Relaxed structures from a DFT study of MgCp2 adsorbed on bare InP(110)

They can include metastable forms and reference structures, such as a clean host or a free molecule. Learned potentials proposed many of the starting structures, and made any amorphous part.

A slab (C10H10In30MgP30), relaxed in r2SCAN+rVV10 with the first 24 atoms held:
81
Lattice="12.4857 0 0 0 11.7716 0 0 0 30" pbc="T T F"
P 2.082 1.655 5
P 6.243 1.657 5.001
P 10.404 1.655 5
P 2.081 7.543 5.002
P 6.243 7.545 5.001
P 10.405 7.543 5.002
In 0 0.414 5.651
In 4.163 0.413 5.651
In 8.323 0.413 5.651
In 0 6.3 5.651
In 4.162 6.301 5.651
In 8.323 6.301 5.651
In 2.083 2.927 7.23
In 6.243 2.928 7.231
In 10.403 2.927 7.23
In 2.08 8.813 7.234
In 6.243 8.815 7.232
In 10.406 8.813 7.234
P 0 4.403 7.308
P 4.162 4.407 7.311
P 8.323 4.407 7.311
P 0 10.293 7.313
P 4.161 10.292 7.313
P 8.325 10.292 7.313
In -0.001 0.004 9.396
In 4.16 0.011 9.39
P 2.079 1.507 9.394
P 6.246 1.501 9.378
P 10.406 1.499 9.379
In 4.152 5.907 9.384
In 8.336 5.911 9.376
In 12.484 5.88 9.393
P 2.068 7.392 9.385
P 6.243 7.392 9.385
P 10.417 7.397 9.39
In 8.33 11.769 9.423
P 8.363 4.415 11.448
P 4.163 10.255 11.447
In 2.075 2.93 11.547
In 6.257 3.01 11.453
P 4.145 4.425 11.464
P 12.471 4.393 11.474
In 2.067 8.8 11.543
In 6.279 8.813 11.537
In 10.391 8.819 11.544
P 8.332 10.312 11.51
P 12.482 10.292 11.48
In 10.401 2.872 11.553
In 4.088 0.358 13.102
In 12.456 0.416 13.144
In 0.005 6.292 13.129
In 4.157 6.304 13.145
In 8.348 6.296 13.111
In 8.344 0.169 13.481
P 6.238 1.567 13.522
P 2.066 1.646 13.786
P 10.39 1.654 13.782
P 2.077 7.547 13.786
P 6.259 7.521 13.751
P 10.414 7.542 13.782
H 3.93 4.067 14.905
H 8.626 9.922 15.187
H 5.961 9.873 15.37
H 6.283 5.232 15.602
C 8.01 10.739 15.556
C 4.483 3.932 15.827
C 6.604 10.63 15.797
Mg 6.069 2.187 15.943
C 5.729 4.504 16.177
C 8.496 0.037 16.377
H 9.528 0.341 16.472
C 6.239 11.605 16.716
H 3.175 2.481 16.894
C 4.089 3.057 16.869
C 7.418 0.582 17.071
H 5.257 11.714 17.164
C 6.105 3.987 17.444
H 7.495 1.317 17.864
C 5.09 3.097 17.872
H 6.993 4.255 17.998
H 5.074 2.553 18.805

A slab (C10H10In30MgP30), relaxed in r2SCAN+rVV10 with the first 24 atoms held:
81
Lattice="12.4857 0 0 0 11.7716 0 0 0 30" pbc="T T F"
P 2.082 1.655 5
P 6.243 1.657 5.001
P 10.404 1.655 5
P 2.081 7.543 5.002
P 6.243 7.545 5.001
P 10.405 7.543 5.002
In 0 0.414 5.651
In 4.163 0.413 5.651
In 8.323 0.413 5.651
In 0 6.3 5.651
In 4.162 6.301 5.651
In 8.323 6.301 5.651
In 2.083 2.927 7.23
In 6.243 2.928 7.231
In 10.403 2.927 7.23
In 2.08 8.813 7.234
In 6.243 8.815 7.232
In 10.406 8.813 7.234
P 0 4.403 7.308
P 4.162 4.407 7.311
P 8.323 4.407 7.311
P 0 10.293 7.313
P 4.161 10.292 7.313
P 8.325 10.292 7.313
In 0.011 0.012 9.39
In 4.157 0.003 9.415
In 8.338 0.03 9.379
P 2.089 1.511 9.384
P 6.24 1.505 9.386
P 10.419 1.519 9.397
In 0 5.874 9.396
In 4.155 5.894 9.397
In 8.322 5.887 9.393
P 2.071 7.382 9.385
P 6.243 7.383 9.373
P 10.409 7.374 9.378
P 8.342 10.267 11.419
In 2.105 2.901 11.55
In 6.188 2.965 11.499
P 0.014 4.396 11.486
P 8.313 4.4 11.483
P 4.138 4.463 11.502
In 2.098 8.782 11.547
In 6.234 8.82 11.506
In 10.431 8.806 11.514
P 0.019 10.28 11.455
P 4.152 10.277 11.474
In 10.403 2.934 11.557
In 8.418 0.315 13.128
In 12.484 0.394 13.117
In 0.025 6.301 13.134
In 8.364 6.342 13.087
In 4.183 6.292 13.299
In 4.113 0.124 13.419
P 6.255 1.484 13.57
P 2.073 1.614 13.748
P 6.297 7.591 13.717
P 10.414 1.643 13.798
P 2.075 7.572 13.811
P 10.435 7.565 13.765
H 3.545 3.925 14.327
H 6.189 4.577 14.269
C 5.574 4.473 15.149
C 4.179 4.168 15.171
H 6.134 9.732 15.304
H 3.485 10.169 15.292
C 4.243 10.87 15.64
Mg 5.37 2.274 15.807
C 5.625 10.536 15.816
C 3.957 0.186 16.526
C 3.804 3.976 16.527
C 6.045 4.462 16.477
H 2.98 0.611 16.708
C 6.177 11.402 16.741
H 7.054 4.683 16.794
H 2.811 3.724 16.87
H 7.204 11.406 17.078
C 5.146 0.509 17.206
C 4.947 4.155 17.325
H 5.216 1.184 18.053
H 4.987 4.091 18.403

A slab (C10H10In30MgP30), relaxed in r2SCAN+rVV10 with the first 24 atoms held:
81
Lattice="12.4857 0 0 0 11.7716 0 0 0 30" pbc="T T F"
P 2.082 1.655 5
P 6.243 1.657 5.001
P 10.404 1.655 5
P 2.081 7.543 5.002
P 6.243 7.545 5.001
P 10.405 7.543 5.002
In 0 0.414 5.651
In 4.163 0.413 5.651
In 8.323 0.413 5.651
In 0 6.3 5.651
In 4.162 6.301 5.651
In 8.323 6.301 5.651
In 2.083 2.927 7.23
In 6.243 2.928 7.231
In 10.403 2.927 7.23
In 2.08 8.813 7.234
In 6.243 8.815 7.232
In 10.406 8.813 7.234
P 0 4.403 7.308
P 4.162 4.407 7.311
P 8.323 4.407 7.311
P 0 10.293 7.313
P 4.161 10.292 7.313
P 8.325 10.292 7.313
In 0.01 0.01 9.39
In 4.159 0.002 9.415
In 8.333 0.027 9.383
P 2.087 1.508 9.383
P 6.239 1.507 9.391
P 10.416 1.514 9.395
In 4.154 5.899 9.392
In 8.322 5.887 9.392
In 12.484 5.875 9.396
P 2.068 7.384 9.386
P 6.243 7.384 9.373
P 10.407 7.377 9.38
P 8.334 10.269 11.43
In 2.102 2.899 11.547
In 6.185 2.97 11.506
P 0.012 4.394 11.484
P 8.315 4.394 11.476
P 4.133 4.462 11.49
In 2.097 8.782 11.549
In 6.231 8.811 11.513
In 10.425 8.809 11.518
P 0.016 10.28 11.458
P 4.154 10.275 11.474
In 10.404 2.93 11.553
In 8.408 0.324 13.135
In 12.483 0.395 13.119
In 0.021 6.299 13.133
In 8.366 6.331 13.081
In 4.171 6.276 13.297
In 4.114 0.125 13.414
P 6.248 1.501 13.586
P 2.074 1.615 13.748
P 6.292 7.563 13.718
P 10.412 1.645 13.797
P 2.072 7.567 13.81
P 10.43 7.561 13.765
H 3.674 3.919 14.24
H 6.288 4.639 14.501
C 4.2 4.161 15.155
C 5.586 4.472 15.302
H 6.139 9.718 15.257
H 3.49 10.147 15.268
C 4.247 10.844 15.624
Mg 5.321 2.248 15.828
C 5.63 10.512 15.785
C 3.963 0.145 16.53
C 3.675 3.91 16.453
H 2.984 0.559 16.728
H 2.655 3.63 16.667
C 5.904 4.407 16.673
C 6.186 11.364 16.721
H 6.867 4.625 17.109
H 7.216 11.366 17.05
C 5.156 0.459 17.207
C 4.719 4.061 17.38
H 5.231 1.122 18.064
H 4.636 3.95 18.451

A slab (C10H10In30MgP30), relaxed in r2SCAN+rVV10 with the first 24 atoms held:
81
Lattice="12.4857 0 0 0 11.7716 0 0 0 30" pbc="T T F"
P 2.082 1.655 5
P 6.243 1.657 5.001
P 10.404 1.655 5
P 2.081 7.543 5.002
P 6.243 7.545 5.001
P 10.405 7.543 5.002
In 0 0.414 5.651
In 4.163 0.413 5.651
In 8.323 0.413 5.651
In 0 6.3 5.651
In 4.162 6.301 5.651
In 8.323 6.301 5.651
In 2.083 2.927 7.23
In 6.243 2.928 7.231
In 10.403 2.927 7.23
In 2.08 8.813 7.234
In 6.243 8.815 7.232
In 10.406 8.813 7.234
P 0 4.403 7.308
P 4.162 4.407 7.311
P 8.323 4.407 7.311
P 0 10.293 7.313
P 4.161 10.292 7.313
P 8.325 10.292 7.313
In 0.012 0.025 9.377
In 8.314 0.021 9.385
P 2.092 1.512 9.388
P 6.231 1.507 9.385
P 10.405 1.505 9.386
In 0.005 5.878 9.42
In 4.161 5.886 9.396
In 8.322 5.894 9.391
P 2.081 7.38 9.38
P 6.241 7.389 9.393
P 10.409 7.383 9.38
In 4.16 11.769 9.397
P 0.04 10.297 11.446
In 2.067 2.93 11.544
In 6.23 2.913 11.545
In 10.44 2.921 11.542
P 0.006 4.421 11.507
P 4.158 4.403 11.481
P 8.326 4.367 11.451
In 6.236 8.811 11.546
In 10.421 8.891 11.457
P 4.147 10.276 11.474
P 8.306 10.304 11.461
In 2.077 8.754 11.553
In 0.026 0.401 13.114
In 4.167 0.402 13.13
In 8.318 0.409 13.141
In 8.252 6.244 13.105
In 4.132 6.298 13.144
In 0.019 6.048 13.478
P 10.402 7.453 13.531
P 10.419 1.62 13.755
P 2.09 1.653 13.781
P 6.24 1.656 13.786
P 2.065 7.535 13.781
P 6.227 7.529 13.786
H 8.081 9.94 14.963
H 0.292 3.995 15.147
H 10.114 3.961 15.353
C 12.169 4.812 15.531
H 10.419 11.096 15.719
C 10.765 4.71 15.78
C 8.628 9.773 15.883
Mg 10.226 8.036 15.963
C 9.866 10.344 16.264
C 0.183 5.871 16.357
H 1.217 6.167 16.448
C 10.413 5.68 16.71
H 7.323 8.277 16.889
C 8.231 8.861 16.892
C 11.599 6.419 17.062
H 9.436 5.79 17.168
C 10.234 9.789 17.518
H 11.687 7.149 17.859
C 9.222 8.877 17.906
H 11.113 10.047 18.09
H 9.202 8.303 18.821

A slab (C10H10In30MgP30), relaxed in r2SCAN+rVV10 with the first 24 atoms held:
81
Lattice="12.4857 0 0 0 11.7716 0 0 0 30" pbc="T T F"
P 2.082 1.655 5
P 6.243 1.657 5.001
P 10.404 1.655 5
P 2.081 7.543 5.002
P 6.243 7.545 5.001
P 10.405 7.543 5.002
In 0 0.414 5.651
In 4.163 0.413 5.651
In 8.323 0.413 5.651
In 0 6.3 5.651
In 4.162 6.301 5.651
In 8.323 6.301 5.651
In 2.083 2.927 7.23
In 6.243 2.928 7.231
In 10.403 2.927 7.23
In 2.08 8.813 7.234
In 6.243 8.815 7.232
In 10.406 8.813 7.234
P 0 4.403 7.308
P 4.162 4.407 7.311
P 8.323 4.407 7.311
P 0 10.293 7.313
P 4.161 10.292 7.313
P 8.325 10.292 7.313
In 4.164 0.021 9.38
In 8.324 0.019 9.388
In 12.483 0.021 9.381
P 2.081 1.515 9.393
P 6.242 1.52 9.397
P 10.405 1.521 9.395
In 0.003 5.883 9.397
In 4.16 5.889 9.403
In 8.322 5.886 9.393
P 2.08 7.385 9.383
P 6.244 7.383 9.38
P 10.404 7.38 9.387
P 0 10.269 11.429
P 4.175 10.269 11.429
P 0.011 4.415 11.501
P 4.152 4.444 11.5
P 8.319 4.405 11.485
In 2.093 8.799 11.537
In 6.246 8.784 11.541
In 10.396 8.812 11.531
P 8.316 10.29 11.455
In 2.097 2.932 11.554
In 6.218 2.948 11.553
In 10.409 2.941 11.555
In 4.173 0.363 13.096
In 8.326 0.406 13.115
In 12.46 0.368 13.091
In 0.012 6.342 13.138
In 8.313 6.319 13.127
In 4.123 6.221 13.338
P 2.074 1.569 13.746
P 6.232 1.632 13.776
P 10.409 1.64 13.778
P 2.065 7.613 13.787
P 6.24 7.557 13.772
P 10.397 7.558 13.774
H 4.162 3.622 14.563
C 3.806 4.394 15.233
H 1.607 4.032 15.271
C 2.458 4.563 15.671
C 4.631 5.246 16.043
H 5.707 5.323 15.986
C 2.455 5.515 16.71
H 3.73 0.647 16.847
C 3.792 5.935 16.942
H 1.58 5.892 17.22
Mg 3.646 3.605 17.416
C 3.835 1.324 17.681
H 6.02 1.768 17.692
H 4.108 6.681 17.656
C 5.043 1.919 18.127
H 1.745 1.493 18.445
C 2.785 1.776 18.521
C 4.74 2.74 19.245
C 3.344 2.652 19.489
H 5.45 3.314 19.822
H 2.807 3.145 20.286

A slab (C10H10In30MgP30), relaxed in r2SCAN+rVV10 with the first 24 atoms held:
81
Lattice="12.4857 0 0 0 11.7716 0 0 0 30" pbc="T T F"
P 2.082 1.655 5
P 6.243 1.657 5.001
P 10.404 1.655 5
P 2.081 7.543 5.002
P 6.243 7.545 5.001
P 10.405 7.543 5.002
In 0 0.414 5.651
In 4.163 0.413 5.651
In 8.323 0.413 5.651
In 0 6.3 5.651
In 4.162 6.301 5.651
In 8.323 6.301 5.651
In 2.083 2.927 7.23
In 6.243 2.928 7.231
In 10.403 2.927 7.23
In 2.08 8.813 7.234
In 6.243 8.815 7.232
In 10.406 8.813 7.234
P 0 4.403 7.308
P 4.162 4.407 7.311
P 8.323 4.407 7.311
P 0 10.293 7.313
P 4.161 10.292 7.313
P 8.325 10.292 7.313
In 0.012 0.025 9.377
In 8.314 0.022 9.384
P 2.092 1.513 9.389
P 6.231 1.508 9.384
P 10.405 1.506 9.385
In 0.005 5.878 9.421
In 4.16 5.887 9.395
In 8.321 5.895 9.39
P 2.081 7.381 9.38
P 6.24 7.39 9.392
P 10.409 7.383 9.379
In 4.16 11.77 9.396
P 8.326 4.367 11.449
P 0.039 10.298 11.447
In 2.066 2.931 11.544
In 6.229 2.914 11.543
In 10.44 2.922 11.541
P 0.006 4.424 11.511
P 4.156 4.403 11.479
In 6.236 8.814 11.543
In 10.419 8.893 11.454
P 4.147 10.278 11.474
P 8.306 10.307 11.461
In 2.077 8.756 11.553
In 0.025 0.403 13.113
In 4.166 0.404 13.13
In 8.316 0.412 13.143
In 8.249 6.244 13.101
In 4.131 6.299 13.141
In 0.021 6.054 13.481
P 10.4 7.452 13.525
P 10.419 1.623 13.754
P 2.089 1.654 13.782
P 6.238 1.659 13.785
P 2.067 7.539 13.782
P 6.225 7.53 13.782
H 8.107 9.962 14.881
H 0.344 4.057 15.2
H 10.164 3.955 15.351
C 12.193 4.861 15.561
H 10.424 11.112 15.709
C 10.787 4.722 15.788
C 8.621 9.8 15.82
Mg 10.205 8.056 15.949
C 9.85 10.365 16.238
C 0.163 5.937 16.391
H 1.187 6.262 16.497
C 10.392 5.686 16.705
H 7.275 8.315 16.784
C 8.187 8.894 16.817
H 9.403 5.775 17.141
C 11.553 6.457 17.077
C 10.174 9.81 17.504
H 11.608 7.188 17.874
C 9.145 8.905 17.862
H 11.037 10.063 18.102
H 9.092 8.334 18.777

A slab (C10H10In30MgP30), relaxed in r2SCAN+rVV10 with the first 24 atoms held:
81
Lattice="12.4857 0 0 0 11.7716 0 0 0 30" pbc="T T F"
P 2.082 1.655 5
P 6.243 1.657 5.001
P 10.404 1.655 5
P 2.081 7.543 5.002
P 6.243 7.545 5.001
P 10.405 7.543 5.002
In 0 0.414 5.651
In 4.163 0.413 5.651
In 8.323 0.413 5.651
In 0 6.3 5.651
In 4.162 6.301 5.651
In 8.323 6.301 5.651
In 2.083 2.927 7.23
In 6.243 2.928 7.231
In 10.403 2.927 7.23
In 2.08 8.813 7.234
In 6.243 8.815 7.232
In 10.406 8.813 7.234
P 0 4.403 7.308
P 4.162 4.407 7.311
P 8.323 4.407 7.311
P 0 10.293 7.313
P 4.161 10.292 7.313
P 8.325 10.292 7.313
In 0.011 0.013 9.39
In 4.155 0.002 9.415
In 8.34 0.031 9.378
P 2.088 1.512 9.385
P 6.239 1.502 9.383
P 10.42 1.52 9.397
In 0.002 5.873 9.396
In 4.154 5.891 9.4
In 8.322 5.887 9.394
P 2.071 7.381 9.386
P 6.242 7.382 9.372
P 10.41 7.372 9.377
P 8.346 10.266 11.415
In 6.188 2.962 11.492
P 0.015 4.395 11.487
P 8.312 4.399 11.484
P 4.138 4.462 11.509
In 2.098 8.781 11.547
In 6.235 8.822 11.501
In 10.432 8.803 11.512
P 0.019 10.279 11.455
P 4.152 10.276 11.473
In 2.106 2.899 11.554
In 10.403 2.935 11.558
In 8.423 0.311 13.124
In 0 0.391 13.118
In 0.025 6.301 13.135
In 8.361 6.342 13.088
In 4.185 6.299 13.296
In 4.115 0.122 13.42
P 6.259 1.478 13.56
P 6.298 7.598 13.714
P 2.074 1.609 13.751
P 10.416 1.642 13.799
P 2.074 7.572 13.812
P 10.434 7.563 13.765
H 6.11 4.546 14.159
H 3.468 3.933 14.408
C 5.553 4.472 15.08
C 4.163 4.167 15.204
H 6.154 9.739 15.3
H 3.505 10.167 15.3
C 4.261 10.872 15.642
Mg 5.4 2.283 15.797
C 5.645 10.542 15.812
C 6.117 4.482 16.372
C 3.977 0.191 16.526
C 3.885 3.999 16.586
H 7.147 4.703 16.613
H 3 0.614 16.71
C 6.2 11.412 16.732
H 2.918 3.759 17.004
H 7.229 11.418 17.065
C 5.169 0.519 17.198
C 5.083 4.19 17.3
H 5.241 1.196 18.044
H 5.195 4.144 18.373
